bare Ir(111), band of the bend of CH bonded to two C and Ru (mixed with the bend of CH bonded to two C and Ir; the 2nd highest in wavenumber of 6 such; one mode per cell) at the reacting site after the step RuCp2 → Ru(C5H5)* + C5H5*, 1.0 nm² cell by r2SCAN+rVV10 (remark: such values missed their lab check in r2SCAN+rVV10; the product may have lower forms) => harmonic frequency ω 1281 1/cm, harmonic frequency of the deuterated isotopologue (D replacing H) 1002 1/cm
W-site Ru at the commensurate tetragonal WSi2(110)/TiN(111) heterointerface, Ti-terminated on the TiN side, areal solute density 1/0.71 nm⁻², commensurate 4:9 surface cells, θ = 0.2°, ε(TiN) = 1.2%, 0.4% by PBEsol (remark: the same calculation in r2SCAN missed its lab check; an idealized interface, with no sites tried inside the TiN; the conductor would break within itself first) => ΔW_sep per solute atom (Rice-Wang), solute on the TiN fracture surface, negative for embrittlement 2.37 eV
O vacancy with added F near the Al2O3/GaN(0001) interface, 2.7 Å deep in a-Al2O3 on Ga-face GaN (0001), interface 1 by HISS (remark: one site in one model; a nearby site is lower; a lower state of another sort isn't counted; not checked against measurements) => F binding energy Eb (free-atom reference, positive if bound, EF at the GaN CBM) 6.11 eV
Ge dangling bond (backed by two Si and one Ge) with N in place of the Ge near the interface of SiO2 on relaxed Si0.5Ge0.5(001), 1.4 Å deep in Si0.5Ge0.5, measured from interface 1 by HSE06 (remark: one site in one model; shallow levels aren't counted) => thermodynamically stable charge state for all Fermi levels in the Si0.5Ge0.5 gap 0.00 e
monoclinic HfO2 (space group P21/c), Sr on Hf's site next to a vacancy of O, on the O site with 3 Hf neighbours at a mean 2.08 Å, net spin 0 μB at charge +2 and 1 μB at charge +1, in a metastable form at charge +1 by HISS (remark: one charge is never the lowest (negative U); such values missed their lab check) => E(q = +2, Req of q = +1) − E(q = +2, Req of q = +2) 1.39 eV, S (q = +2, from the q = +1 geometry) 45, effective mode energy in charge state +2, one-dimensional +2/+1 configuration coordinate 27 meV, E(q = +1, Req of q = +2) − E(q = +1, Req of q = +1) 1.42 eV, S (q = +1, from the q = +2 geometry) 43, effective mode energy in charge state +1, one-dimensional +2/+1 configuration coordinate 29 meV
K on W's site in amorphous WSi2, mean over sites by RPBE on r2SCAN geometries (remark: not checked against measurements; a learned potential made the glass; some hops differ from the host atom's; only 1 site gave a value; sites were chosen for an easy hop of the host's atom) => ΔEa vs W self-diffusion, vacancy hop (barrier difference − binding) -3.62 eV
C (carbon) (space group Fd-3m, No. 227), beryllium–vacancy defect pair (BeC–VC), charge -3, spin 1/2, about Cs symmetry, nucleus: C with 3 C at 1.51 to 1.53 Å and 1 Be at 1.78 Å, 2.96 Å from the atom with the most spin, mean of 2 alike by DD-PBE0 on HSE06 geometries => carbon-13 contact hyperfine coupling 42.5 MHz, dipolar part of the ¹³C hyperfine interaction, (A∥ − A_iso)/2 7.49 MHz, Voronoi spin population of the atom 0.064 electrons
cubic yttrium oxide (space group Ia-3, No. 206), aluminum–hafnium defect pair (AlY–HfY), most stable geometry for each charge state by HSE06 (remark: not checked against measurements) => ΔEf (q = +1, EF = E_VBM) at a hydrostatic volume change ΔV/V0 = -1.5% -230 meV, ΔEf (q = +1, EF = E_VBM) at a hydrostatic volume change ΔV/V0 = +1.5% 213 meV, formation energy shift for q = +1 at EF = EV under -2% in-plane biaxial strain on (001), energetically preferred orientation -329 meV, formation energy shift for q = +1 at EF = EV under +2% in-plane biaxial strain on (001), energetically preferred orientation 286 meV, E_form(ε = -1%) − E_form(ε = 0), uniaxial σ ∥ [110], q = +1, EF = EV, lowest-energy orientation -120 meV, E_form(ε = +1%) − E_form(ε = 0), uniaxial σ ∥ [110], q = +1, EF = EV, lowest-energy orientation -16 meV
bilayer of H-WSeTe (Se-W-Te from the bottom) on H-WSeTe (Te-W-Se from the bottom) sliding from AbA BcB to AbA CaC stacking, site letters run upward through the stack, cations lowercase and anions uppercase by optB86b-vdW (remark: not checked against measurements; sensitive to the choice of valence shells) => EDW (shear wall, FK model) 0.969 eV/nm, Frenkel-Kontorova tensile soliton energy 1.498 eV/nm, tensile soliton width (Frenkel-Kontorova model) 5.94 nm
MFM capacitor at V = 0 (film: Pca21 Hf0.5Zr0.5O2 (001), both electrodes: RuO2 (100) with O termination), 8 cation planes thick, ordered alloy, rutile RuO2 strained to fit the film, abrupt single-domain model, polarization counted from cubic fluorite, with 1 O added for each outermost cation at its top interface, polarized away from the top interface by TASK on r2SCAN+rVV10 geometries (remark: the same calculation in HSE06 missed its lab check; sensitive to spin) => Schottky barrier for electrons ΦBn (P away from the contact) 4.52 eV, conduction-band offset from the electrode Fermi level (P toward the interface) 2.51 eV, hole SBH at the interface on the tail side of the polarization vector 0.82 eV, hole Schottky barrier height with polarization pointing toward the interface 2.83 eV
F-Si(100)(2×1) with one Si-F bond on each dimer atom, one impact of a neutral 5 eV F atom, perpendicular incidence, path 1.31 Å from one Si lying 2.5 Å below the top and 0.63 Å from a second Si lying 3.9 Å below the top, slab temperature 0 K, at the time of largest force on the projectile by PBEsol on r2SCAN geometries (remark: not checked against measurements; one trajectory, not a mean) => potential energy V (zero for the slab at rest with the projectile far away) -0.87 eV
wurtzite GaN (space group P63mc), Be on Ga's site next to Zn on Ga's site, net spin 0 μB at charge 0 and 1 μB at charge -1 by HISS (remark: one charge is never the lowest (negative U); a lower electronic state was found; such values missed their lab check) => E(q = 0, Req of q = -1) − E(q = 0, Req of q = 0) 1.33 eV
oxidation of Si(OH)F2-CH2SiH3 at the Si-C bond by CH₃CO₃H in water (a cluster model of SiC or SiCO), 3 additional explicit water molecules, 1 M etchant, stepwise oxidation by ωB97M-V/SMD//B3LYP-D4 (remark: this method missed its lab check; probably too high, as this functional overestimates saddles with a long O-O bond) => Gibbs free energy barrier at 25 °C (largest rise from the reactants or any preceding minimum) 123.6 kJ/mol, log10 of the per-bond transition state theory rate in s⁻¹ at 25 °C in 1 M etchant -8.9, log_10 of the per-bond second-order Eyring rate constant (M⁻¹ s⁻¹) at 25 °C in the dilute limit -8.9
step in which adsorbed RuO3(OH) and adsorbed H react to give adsorbed RuO3 and adsorbed H2O on Al/Ru-terminated RuAl(110) by rev-vdW-DF2 (remark: this method missed its lab check; the saddle is only one stage's, and another may be higher; DFT didn't follow the whole path) => transition-state energy relative to the separately adsorbed reactants 1.34 eV
clean Mo(110), band of the C-H stretch of CH bonded to two C and Ru (5 modes per cell) at the reacting site after the step RuCp2 → Ru(C5H5)* + C5H5*, in-plane cell area of 1.1 nm² by r2SCAN+rVV10 (remark: not checked against measurements; the product may have lower forms) => IR intensity per cell with the field normal to the surface 2.3 km/mol
gaseous PtOF, name: fluorooxoplatinum by G0W0@ωB97X-D3(BJ)//ωB97X-D3(BJ) (remark: not checked against measurements; a ground state's spin is unsure) => IE of occupied level 7, numbered from the top with degenerate levels merged 14.3 eV, IE of occupied level 8, numbered from the top with degenerate levels merged 14.7 eV, IE of occupied level 9, numbered from the top with degenerate levels merged 16.3 eV, IE of occupied level 10, numbered from the top with degenerate levels merged 16.4 eV, IE of occupied level 11, numbered from the top with degenerate levels merged 17.3 eV, IE of occupied level 12, numbered from the top with degenerate levels merged 28.8 eV
amorphous In-Zn oxide (In:Zn = 5:1), O atom (bonded to 4 In; 2.83 Å from the defect) at interstitial H (charge -1; as H on metal; nearest metals In at 1.9 Å, In at 2.0 Å, In at 2.9 Å, In at 3.1 Å and In at 3.3 Å) by HSE06 on r2SCAN geometries (remark: such values missed their lab check; a learned potential made the glass; usually not the lowest form at this charge; includes a lasting rearrangement of the glass) => electric quadrupole coupling constant C_Q of the O-17 nucleus -2.30 MHz
O vacancy decorated with NH near the interface of amorphous HfO2 on amorphous InGa3Zn2O8, within non-crystalline HfO2, 0.2 Å from interface no. 1 by HISS (remark: one site in one model; includes a wider rearrangement of the stack; a lower structure may be missing; the passivant doesn't stay bonded at the defect; not checked against measurements) => defect passivation energy versus isolated N2 and H2 molecules, negative if exothermic, EF at mid-gap of amorphous InGa3Zn2O8 -2.04 eV, NH3 passivation energy with H2 as by-product, negative when exothermic, Fermi level mid-gap in amorphous InGa3Zn2O8 -0.81 eV
In-Ga-Zn oxide (amorphous, 3:2:1 metal atomic ratio), O atom (neighbours Ga at 1.90 Å (which has 5 O), Zn at 1.93 Å (4 O), Zn at 1.97 Å (5 O), In at 2.64 Å (5 O); 2.66 Å from the defect) at an O vacancy (charge +2; the missing O was bonded to 2 In, 1 Ga and 1 Zn; nearest metals In at 2.4 Å, In at 2.5 Å, Ga at 2.6 Å, Zn at 2.9 Å and Zn at 3.0 Å) by r²SCAN (remark: not checked against measurements; a learned potential made the glass; without the cell's charged background, about 0.2 eV higher per unit of positive charge; with the core hole its sign may differ) => ΔEB(O 1s, initial state) with respect to the pristine-film O average 0.18 eV, ΔEB(O 1s, initial state) with respect to the same site in the defect-free cell 0.41 eV
near-interfacial As vacancy in the Al2O3/InAs(001) heterostructure (In-terminated substrate), 8.2 Å into the InAs from interface 2, the lower cation-terminated (001) face of InAs against Al2O3, at a site bonded to 4 In by HSE06 (remark: one site in one model; a charge may be bound only by the small cell; this method missed its lab check) => effective correlation energy U_eff at charge state -1 0.65 eV
ordered Ga0.5Al0.5Sb (space group P-4m2, No. 115), beryllium at the aluminum position (BeAl), chemically ordered alloy by r2SCAN+rVV10 with HSE06 band edges (remark: this method missed its lab check) => highest thermodynamically stable charge state 0.00 e, lowest stable net charge -1 e
amorphous In-Zn-O with In:Zn = 1:2, O atom (bonded to 1 In and 3 Zn; 3.39 Å from the defect) at an O vacancy (charge 0; the missing O was bonded to 2 In and 1 Zn; nearest metals Zn at 1.6 Å, In at 1.7 Å, In at 1.8 Å, In at 3.3 Å and Zn at 3.6 Å) by r²SCAN (remark: such values missed their lab check; a learned potential made the glass) => electric quadrupole coupling constant C_Q of the O-17 nucleus 3.13 MHz, EFG tensor asymmetry 0.83
clean β-Si3N4(0001) slab, surface Si atom (bonded to H and 3 N; 0.3 Å below the adsorbate-free surface's top heavy atom) beside reacted SiH2(NEt2)2 (split into C8H21N2Si (on N and Si) and H (on Si)), adsorbate coverage of 0.67 per nm² by HSE06 ΔSCF on r2SCAN+rVV10 geometries (remark: its lab check passed, but had no case like this; the surface is metastable, as it has a lower form; other products may be lower) => Si 2p3/2 core ionization energy (relative to the vacuum level of the surface with no adsorbate, calibrated using one experimental peak) 107.01 eV, Si 2p3/2 CLS relative to the substrate component 0.20 eV
amorphous In-Zn-O with In:Zn = 1:3, O atom (bonded to 3 In; 3.06 Å from the defect) at an O vacancy with one H 2.4 Å away (charge -1; as H on metal; the missing O was bonded to 1 In and 3 Zn; the metals nearest to the vacant site are In at 1.7 Å, Zn at 1.8 Å, Zn at 2.0 Å, Zn at 2.3 Å and In at 3.3 Å) by HSE06 on r2SCAN geometries (remark: such values missed their lab check; a learned potential made the glass; it may ionize in a larger cell; metals trap two of the electrons, and in HSE06 such forms are almost never as stable as charge +1) => electric quadrupole coupling constant C_Q of the O-17 nucleus 5.01 MHz